Simulation summary

| formula | symmetry | system | method | remark | result |
|---|---|---|---|---|---|
| La replacing Hf in the TiN(001)/m-HfO2(010)/TiN(001) MIM stack | - | site in the monoclinic-phase HfO2 film with 7 O bonds, 10.6 Å from the electrode's outermost plane at interface 1, 9.4×10¹³ cm⁻² | LAK | one site in one model; not checked against measurements | formation energy for an electron chemical potential equal to the electrode Fermi level, using double-hcp La and hcp Hf as elemental references 1.08 eV |
| reaction GeHCl2(g) + e⁻ → GeCl2⁻(g) + H(g) | - | - | B2GP-PLYP-D3(BJ)//ωB97X-D3(BJ) | not checked against measurements | 0 K thermochemical threshold energy -0.19 eV |
| rutile-structured TiO2 with W-for-Ti and N-for-O substitutions (1 and 2, respectively, per 8-f.u. supercell) | - | lowest-energy configuration found, relaxed at zero stress, space group Cm, ideal rutile axes a ≤ b, single domain, clamped, 0 K | PBEsol | the same calculation in r2SCAN+rVV10 missed its lab check; the cell is polar, so this may be a frozen ferroelectric's response; undoped rutile TiO2 comes out much too soft | isotropic average of the static dielectric tensor 215; static κ along the a axis 210; static permittivity εb 210; static dielectric constant along c 226 |
| m-HfO2 (space group P21/c) with substitutional Y at 3.12% and Sc at 3.12% of cation sites plus charge-compensating vacancies at 1.56% of O sites | - | cell and ions relaxed to zero stress, single Hf30YScO63 SQS cell | r2SCAN+rVV10 | - | ECN of Y 6.7; mean bond length of yttrium atoms 2.247 Å; ECN of Hf 6.7; mean bond length of hafnium atoms 2.124 Å; ECN of Sc 5.9; mean bond length of scandium atoms 2.109 Å |
| Ge-Ge bond cleavage in Ge(GeH3)2(OH)-GeH3 (a cluster model of germanium) by HF2⁻ in aqueous solution | - | 3 extra explicit H2O, [etchant] = 1 M, direct route, no adduct | PBE0-D3(BJ)/SMD//B3LYP-D4 | this method missed its lab check; ωB97M-V's barriers for Ge and SiGe are far above those from measured etch rates | overall free-energy barrier ΔG‡ (25 °C, largest climb from the reactants or any earlier minimum) 133.2 kJ mol⁻¹; log10 of the Eyring rate constant per bond (s⁻¹) at 25 °C and 1 M etchant -10.5 |
| Mo(100) surface carrying 5.1 adsorbed fluorine atoms per nm², with no termination before adsorption | - | reaction HF(g) → F(surface) + 1/2 H2(g), lateral cell area of 0.79 nm² | RPBE//r2SCAN+rVV10 | r2SCAN+rVV10 missed its lab check; r2SCAN+rVV10's magnetism here may be an artefact | coverage-averaged reaction energy, 0 → this coverage -1.31 eV |
| Cu | Fm-3m | molybdenum as a solute on the (111) face, stepped (557) surface, no reconstruction, close-packed A steps separated by 12.4 Å terraces, one topmost-layer Cu replaced by Mo every 7.6 Å along the bottom of the step | PBEsol | converged only to about 0.04 eV | ΔΦ relative to the clean surface 0.14 eV |
| amorphous In-Zn oxide (In:Zn = 1:5) | - | In atom (with a share of the trapped electrons; neighbours O at 2.13, 2.14, 2.14 and 2.21 Å; nearest metal Zn at 2.66 Å; 2.18 Å from the defect) at an O vacancy (charge 0; the missing O was bonded to 1 In and 3 Zn; nearest metals Zn at 1.6 Å, Zn at 1.7 Å, In at 2.2 Å, Zn at 2.6 Å and Zn at 3.1 Å) | r2SCAN | a learned potential made the glass | change in s-orbital occupation in the atomic sphere relative to the same atom in the defect-free structure 0.06 |
| In-Ga-Zn oxide (amorphous, 2:1:1 metal atomic ratio) | - | O atom (bonded to 3 In and 1 Zn; 3.74 Å from the defect) at interstitial H (charge -1; as a hydroxyl; nearest metals Ga at 2.3 Å, Ga at 2.4 Å, Zn at 2.6 Å, Zn at 2.6 Å and Zn at 2.6 Å) | LAK on r2SCAN geometries | such values missed their lab check; a learned potential made the glass; it may ionize in a larger cell; metals trap two of the electrons, and in HSE06 such forms are almost never as stable as charge +1 | ¹⁷O C_Q 2.56 MHz |
| amorphous SiO2 surface with 4.1 fluorine atoms per square nanometer | - | etch step (*O)SiF3 + HF(g) + HF(g) → *OH + HF(g) + SiF4(g) (HF breaking the last Si-O back bond, with a second HF as the proton's relay; once the site has reacted with 1 HF), at the Si atom initially coordinated to three F at 1.56, 1.57 and 1.57 Å and one O at 1.61 Å, breaking the 1.61 Å bond, 1.45 nm² supercell | HSE06-D3(BJ)//r2SCAN+rVV10 with a ωB97M-V cluster correction | not checked against measurements; one patch of a glass that a learned potential made; one site of one small amorphous model; the surface is metastable, as it has a lower form | co-adsorption energy of the two reactant molecules (negative if bound) -0.63 eV; ΔE_rxn with reactants and products at infinite separation -0.20 eV; adsorbed product complex energy with respect to the isolated reactants -0.85 eV; total desorption energy of the two gaseous products 0.65 eV |
| dissociation of [Fe(OH)(H2O)5]⁺ into [Fe(OH)2(H2O)3], H2O and H⁺ in water | - | - | LC-ωPBE-D3(BJ)/SMD//B3LYP-D4 with no outer waters and a literature proton hydration energy | the same calculation in ωB97M-V/SMD missed its lab check; the method's mean absolute error on like measurements is 4.1 log units | acid dissociation constant (pKa) at 25 °C 11.0 |
| (111)-oriented TiN with O on every N site of the next growth layer and H attached to one of every three such O atoms | - | O atom (bonded to Ti of the surface) of reacted N2O (split into N2 (with no bond to the surface) and O (on Ti)), adsorbate coverage of 1.08 per nm² | r2SCAN ΔSCF on r2SCAN+rVV10 geometries | not checked against measurements; an idealized termination; other products may be lower | O 1s CLS vs. N-bonded O in gas-phase N2O (WF of the adsorbate-free surface added) -9.13 eV; ΔBE_initial(O 1s) vs. O bonded to N in N2O(g), with Φ of the adsorbate-free surface added -4.78 eV; final-state component ΔE_final of the O 1s shift from O bonded to N in N2O gas, after addition of the work function of the surface without adsorbate -4.35 eV |
| solid Ga(py)I3 | - | molecular solid, P-1, 2 f.u. per primitive cell | r2SCAN+rVV10//rev-vdW-DF2 | the same calculation in rev-vdW-DF2 missed its lab check on differences between like compounds; melting and decomposition are ignored; a very soft mode may overstate the entropy and pressure | vapour pressure at 25 °C expressed as log₁₀(p/Pa) -4.1; vapour pressure at 125 °C expressed as log₁₀(p/Pa) 0.9; vapour pressure at 175 °C expressed as log₁₀(p/Pa) 2.5; vapour pressure at 225 °C expressed as log₁₀(p/Pa) 3.8; solid–vapour equilibrium temperature at 1 Torr 436 K |
| Ge(110), with one H on each top Ge atom | - | etch step (*Ge)(*GeH)2GeH + HBr(g) → (*Ge)(*GeH)GeHBr + *GeH2 (HBr breaking the Ge-Ge chain bond), 1.36 nm² cell | rev-vdW-DF2//r2SCAN+rVV10 | not checked against measurements | E_ads = E(surface + reactant) − E(surface) − E(reactant) -0.17 eV; E(product) − E(separated reactants) 0.26 eV |
| an isolated pair of neutral Mg and Cd atoms | - | lowest electronic state found, relative to the separate atoms | scalar-relativistic Hartree-Fock | not checked against measurements | two-body interaction energy at 1.1 Å separation 67.51 eV; two-body interaction energy at 1.2 Å separation 44.46 eV; two-body interaction energy at 1.3 Å separation 30.07 eV; two-body interaction energy at 1.4 Å separation 20.96 eV; two-body interaction energy at 1.5 Å separation 15.02 eV; two-body interaction energy at 1.6 Å separation 11.03 eV |
| one Rh atom on free-standing monolayer 1T-HfS2 with one S vacancy in the upper face | - | where it lands from above | r2SCAN+rVV10 | this method missed its lab check | Δz from the sheet mid-plane (positive upward) 1.52 Å |
| gaseous InCp | - | name: (cyclopentadienyl)indium | binary-encounter-Bethe (BEB) theory on Hartree-Fock orbitals with an ωB97M-V threshold | not checked against measurements | Maxwellian electron-impact ionization rate coefficient at Te = 2 eV 1.1e-15 m³/s; Maxwellian electron-impact ionization rate coefficient at Te = 3 eV 6.3e-15 m³/s; Maxwellian electron-impact ionization rate coefficient at Te = 5 eV 3e-14 m³/s; Maxwellian electron-impact ionization rate coefficient at Te = 10 eV 1.3e-13 m³/s |
| wz-AlN:Mg,Ti with 8.33% Mg and 8.33% Ti as percentages of all cation sites | - | (0001)-oriented film at +1% biaxial strain, single Al40Mg4Ti4N48 special quasirandom structure | r2SCAN+rVV10 | - | V/N_cation 21.61 Å^3; c/a ratio 1.554; mean internal coordinate u 0.3884; in-plane film stress, averaged over the two in-plane directions (tensile > 0) 4.1 GPa |
| low-density amorphous structure of InGaZnO4 at 5.53 grams per cubic centimetre | - | In atom (neighbours O at 2.15, 2.20, 2.23, 2.24 and 2.27 Å; H at 1.93 Å; nearest metal In at 3.15 Å; 1.93 Å from the defect) at interstitial H (charge -1; as H on metal; nearest metals In at 1.9 Å, In at 2.0 Å, In at 3.6 Å, In at 3.7 Å and In at 3.7 Å) | LAK ΔSCF on r2SCAN geometries | not checked against measurements; a learned potential made the glass; usually not the lowest form at this charge; without the cell's charged background, about 0.2 eV higher per unit of positive charge | In 3d XPS binding energy shift vs. the mean over In atoms in the defect-free film -0.19 eV |
| hydroxylated wurtzite ZnO(0001), with 5.6 bridging OH per nm² | - | reaction O-H* + Hf(NEtMe)4 → O-Hf(NEtMe)3* + HNEtMe (first ligand exchange), 1.08 nm² cell | RPBE//r2SCAN+rVV10 | r2SCAN+rVV10 missed its lab check on barriers; other bonds change too; the polar slab has an unscreened field | maximum uphill energy along the full pathway through desorption, from any state to any later one 0.55 eV |
| [MnCl(H2O)5]²⁺ in aqueous solution | - | spin quintet, in an octahedral ligand field | ωB97M-V/SMD//B3LYP-D4 with no outer waters | - | E_HOMO -11.300 eV; LUMO energy (may be a diffuse state) -2.809 eV; implicit-solvent free energy of solvation -994.9 kJ mol⁻¹; molecular dipole moment referenced to the center of mass 15.76 D |
| aqueous conversion of [Fe(NH2OH)2(H2O)4]³⁺ (octahedral, sextet, ligand bound by 2 O on N, protonated at amine N ×2) to [Fe(NH2OH)2(H2O)5]³⁺ (capped octahedral, sextet, ligand bound by 2 O on N, protonated at amine N ×2) | - | balanced by liquid water; ligand, in any protonation state: hydroxylamine | PBE0-D3(BJ)/SMD//B3LYP-D4 with no outer waters | not checked against measurements | standard Gibbs free energy change at 25 °C 41.7 kJ mol⁻¹ |
| amorphous Si3N4 with surface densities of 4.3 NH2 and 4.3 NH per nm² | - | reaction N-H* + Ru(cymene)(chd) → N-Ru(cymene)(chd·H)* (Ru(cymene)(chd) = (1,3-cyclohexadiene)(p-cymene)ruthenium) at a full inhibitor layer of acetylacetone (enol) (bound by Hacac + NH2* → C5H7O2* + NH3; 3.4 per nm²), less one molecule per cell,, lateral cell area: 1.16 nm² | optB88-vdW//r2SCAN+rVV10 | not checked against measurements; a higher saddle may lie on the way; a spectator ligand has slipped on or left its metal; crowded by its periodic images; from a constrained structure, not a true saddle; its edge-sharing tetrahedra may be unusually reactive; one patch of a glass that a learned potential made; the slab has a lower form | activation barrier relative to the adsorbed state 4.78 eV |
| single B-for-Al substitution in the surface plane of CoAl(110) with mixed Al/Co termination | - | - | BEEF-vdW on rescaled rev-vdW-DF2 geometries | the same calculation in rev-vdW-DF2 missed its lab check on pure metals | B-on-Al defect formation energy E_f (chemical potentials: gas-phase BH3 − 3/2 H2 for B, elemental solid for Al) 0.84 eV; E_seg (vs. equivalent site 4.1 Å deep, negative when this site is preferred) -0.24 eV |